Calculated properties

Calculations on CdHgMgPbSe₄ [I-4, tetragonal] (under 6 GPa pressure) with DFT-HSE06 yield an a of 6.068 angstrom, a unit cell dimension c of 12.08 angstrom, a theoretical density of 6.426 g/cm^3, an average nearest-neighbour interatomic distance of 2.560 angstrom, a d_min(Se–first shell) of 2.489 angstrom and a first-shell Se bond distance (max.) of 2.845 angstrom. Calculations on Ba₂NiPdSb₂ [P-6m2, hexagonal] (+1.2% (0001) biaxial strain) with DFT-PBEsol yield an a of 4.520 angstrom, a unit cell dimension c of 9.675 angstrom, a theoretical density of 6.629 g/cm^3, an average nearest-neighbour interatomic distance of 2.922 angstrom, a d_min(Pd–first shell) of 2.609 angstrom and a first-shell Pd bond distance (max.) of 2.609 angstrom. Calculations on digallium triselenide [P6₁, hexagonal] with DFT-HSE06 yield an a of 6.804 angstrom, a unit cell dimension c of 19.09 angstrom, a theoretical density of 4.898 g/cm^3, an average nearest-neighbour interatomic distance of 2.382 angstrom, a d_min(Se–first shell) of 2.337 angstrom and a first-shell Se bond distance (max.) of 2.476 angstrom. With DFT-r2SCAN, we obtain for AgLaPt₄ [F-43m, cubic] an a of 7.637 angstrom, a theoretical density of 15.32 g/cm^3 and an average nearest-neighbour interatomic distance of 2.845 angstrom.